First-principles data

vacancy-compensated Ga-doped Hf0.5Zr0.5O2 in the antipolar Pbca structure, 6.25% Ga on cation sites, 1.56% V_O on O sites, -2% biaxial strain relative to the polar phase's (111) plane, lowest-energy orientation for this phase, one Hf15Zr15Ga2O63 SQS cell | HSE06 on r2SCAN+rVV10 geometries (remark: not checked against measurements; the monoclinic phase is strongly distorted) | total energy referenced to the monoclinic film: 25.7 meV per formula unit